Calculated properties

Compound & System & Theory & Remark & Result \\
\hline
a Ge dangling bond (backed by two Si and one Ge) near the interface of SiO2 on relaxed Si0.5Ge0.5(001) & 0.5 Å into the Si0.5Ge0.5 from interface 2, total charge 0, reaction: Ge-H + H2O → Ge-OH + H2 & r²SCAN & one path at one site in one model; not checked against measurements & energy of the initial state relative to the neutral passivated site alone and H2O in the gas -0.29 eV; energy of the transition state relative to the neutral passivated site alone and H2O in the gas 1.89 eV \\
SiO$_2$ on fully strained Si$_{0.75}$Ge$_{0.25}$(001) (a$_∥$ = a_Si) & Si dangling bond (backed by two Si and one Ge, a model of the Pb1 centre) near the interface, 1.0 Å into the Si0.75Ge0.25 from interface 1, total charge 0, reaction: Si-F + H2O → Si-OH + HF & r²SCAN+rVV10 & one path at one site in one model; not checked against measurements & energy of the initial state relative to the neutral passivated site alone and H2O in the gas -0.41 eV; energy of the final state relative to the neutral passivated site alone and H2O in the gas -0.02 eV \\